Calculations on rhombohedral ordered Cd0.8Hg0.2S0.8Se0.2 in R3m with r2SCAN yield a lowest optical phonon frequency at Γ (imaginary shown as negative) of 21.01 1/cm.
Calculations on SrMgCu2Ag2 in P-3m1 with PET-OMAD-S (machine-learned potential) yield a lowest optical phonon frequency at Γ (imaginary shown as negative) of 60.08 1/cm.
Calculations on orthorhombic Ba2Zn2Al in Immm with HSE06 yield a lowest optical phonon frequency at Γ (imaginary shown as negative) of 53.87 1/cm.
Calculations on rhombohedral In7P3As3Sb in R3m with PET-MAD-S 1.6 (machine-learned potential) (remark: metallic, and in good metals electrons carry most of the heat; the lattice part leaves out scattering by electrons, so may be too high) yield a lowest optical phonon frequency at Γ (imaginary shown as negative) of 24.54 1/cm, a mean phonon thermal conductivity κph at a temperature of 300 K of 12.51 W/m-K, a basal-plane (⊥ c) lattice thermal conductivity at T = 300 K of 13.31 W/m-K, a lattice contribution to the c-axis thermal conductivity at 300 K of 10.91 W/m-K and an isotropic average of the lattice thermal conductivity tensor at 300 K in the absence of isotopic disorder of 12.54 W/m-K.
Calculations on hexagonal Ca3As2P in P-62m (+1.5% strain applied along the [0001] axis) with PBEsol yield a lowest optical phonon frequency at Γ (imaginary shown as negative) of 92.78 1/cm.
Calculations on orthorhombic NiCr in Pmma with r2SCAN yield a lowest optical phonon frequency at Γ (imaginary shown as negative) of 121.5 1/cm.
With PBEsol, we obtain for rhombohedral ZnGePAs in R3m (pressurized to 1 GPa) a lowest optical phonon frequency at Γ (imaginary shown as negative) of 63.15 1/cm.
Calculations on monoclinic ordered Cs0.5K0.5BeBr3 in Cm (under biaxial strain of -0.75% in the (100) plane) with r2SCAN yield a lowest optical phonon frequency at Γ (imaginary shown as negative) of 14.12 1/cm, a mean electronic dielectric constant ε∞ of 2.775 and a long-wavelength index of refraction (isotropic average) of 1.666.